First-principles data

[r2SCAN] La2Rh5Ga4 in Fmmm: plasma energy ħω_p = 3.26 eV, r.m.s. Fermi speed = 4.30 ×10⁵ m/s, electrical resistivity times electron MFP = 21.8 ×10⁻¹⁶ Ω m², lowest plasma frequency ωp = 2.01 eV, Drude plasma energy (maximum over directions) = 4.72 eV, figure of merit ρλ along the optimal transport axis = 11.7 ×10⁻¹⁶ Ω m²
[r2SCAN] Sr2Pt3GaSn4 in P-4m2: plasma energy ħω_p = 4.82 eV, r.m.s. Fermi speed = 7.57 ×10⁵ m/s, electrical resistivity times electron MFP = 16.5 ×10⁻¹⁶ Ω m², lowest plasma frequency ωp = 3.45 eV, Drude plasma energy (maximum over directions) = 5.38 eV, figure of merit ρλ along the optimal transport axis = 13.5 ×10⁻¹⁶ Ω m²
[r2SCAN] B4In5Ir9 in P-62m: plasma energy ħω_p = 3.68 eV, r.m.s. Fermi speed = 5.06 ×10⁵ m/s, electrical resistivity times electron MFP = 19.5 ×10⁻¹⁶ Ω m², lowest plasma frequency ωp = 3.56 eV, Drude plasma energy (maximum over directions) = 3.91 eV, figure of merit ρλ along the optimal transport axis = 17.8 ×10⁻¹⁶ Ω m²
[r2SCAN] Au2Mg2Sr in P4/mmm: plasma energy ħω_p = 6.11 eV, r.m.s. Fermi speed = 7.94 ×10⁵ m/s, electrical resistivity times electron MFP = 11.7 ×10⁻¹⁶ Ω m², lowest plasma frequency ωp = 5.79 eV, Drude plasma energy (maximum over directions) = 6.71 eV, figure of merit ρλ along the optimal transport axis = 10.3 ×10⁻¹⁶ Ω m²
[r2SCAN] AlPt in C2/m: plasma energy ħω_p = 4.99 eV, r.m.s. Fermi speed = 8.94 ×10⁵ m/s, electrical resistivity times electron MFP = 18.9 ×10⁻¹⁶ Ω m², lowest plasma frequency ωp = 3.12 eV, Drude plasma energy (maximum over directions) = 6.25 eV, figure of merit ρλ along the optimal transport axis = 12.2 ×10⁻¹⁶ Ω m²
[r2SCAN] Au2Bi3Pd4 in C2/m: plasma energy ħω_p = 3.94 eV, r.m.s. Fermi speed = 6.46 ×10⁵ m/s, electrical resistivity times electron MFP = 21.7 ×10⁻¹⁶ Ω m², lowest plasma frequency ωp = 3.45 eV, Drude plasma energy (maximum over directions) = 4.22 eV, figure of merit ρλ along the optimal transport axis = 19.5 ×10⁻¹⁶ Ω m²
[r2SCAN] PtSn2Sr in P2_1/m: plasma energy ħω_p = 4.36 eV, r.m.s. Fermi speed = 6.98 ×10⁵ m/s, electrical resistivity times electron MFP = 18.9 ×10⁻¹⁶ Ω m², lowest plasma frequency ωp = 3.36 eV, Drude plasma energy (maximum over directions) = 5.03 eV, figure of merit ρλ along the optimal transport axis = 14.2 ×10⁻¹⁶ Ω m²
[r2SCAN] Sr3Pd2In9 in Immm: plasma energy ħω_p = 3.42 eV, r.m.s. Fermi speed = 5.79 ×10⁵ m/s, electrical resistivity times electron MFP = 25.8 ×10⁻¹⁶ Ω m², lowest plasma frequency ωp = 3.15 eV, Drude plasma energy (maximum over directions) = 3.77 eV, figure of merit ρλ along the optimal transport axis = 22.1 ×10⁻¹⁶ Ω m²